At the PBEsol level, trigonal TlAgPb2F6 in P-3m1 shows a mean atomic volume of 17.7 Å^3/atom.
According to r2SCAN, monoclinic Cs2CoO3 in C2/m has a mean atomic volume of 22.1 Å^3/atom.
At the r2SCAN+U level, rhombohedral Sr7Fe2O10 in R-3m shows a mean atomic volume of 15.8 Å^3/atom.
At the r2SCAN level, tetragonal Y4ScNi2Bi in I4/mcm shows a mean atomic volume of 24.4 Å^3/atom.
According to r2SCAN, rhombohedral MgMn4Ni4Pt in R-3m has a mean atomic volume of 13.2 Å^3/atom.
At the r2SCAN level, rhombohedral HfCo2Ni3 in R3m shows a mean atomic volume of 12.3 Å^3/atom.
At the PBE level, BaCoIO6 in P312 shows a mean atomic volume of 14.8 Å^3/atom.
At the r2SCAN+U level, rhombohedral TlFeCl6 in R-3 shows a mean atomic volume of 24.0 Å^3/atom.
According to r2SCAN, tetragonal LuZn4 in I4/mmm has a mean atomic volume of 17.1 Å^3/atom.
According to r2SCAN, orthorhombic Pd2Sb in Pnma has a mean atomic volume of 17.3 Å^3/atom.
According to r2SCAN, tetragonal NH4SnI5 in P-42m (without spin polarization) has a mean atomic volume of 37.9 Å^3/atom.
At the r2SCAN level, orthorhombic LiCeNi in Pnma shows a mean atomic volume of 19.3 Å^3/atom.
According to HSE06, K2TlI in R-3m has a mean atomic volume of 45.0 Å^3/atom.
According to optB86b-vdW, monoclinic OH2Br2Cl2 in Cm has a mean atomic volume of 21.1 Å^3/atom.
According to r2SCAN+rVV10, rhombohedral AgNiBr3 in R-3 has a mean atomic volume of 23.7 Å^3/atom.
According to r2SCAN, trigonal Nb3MnP4 in P-3m1 has a mean atomic volume of 15.7 Å^3/atom.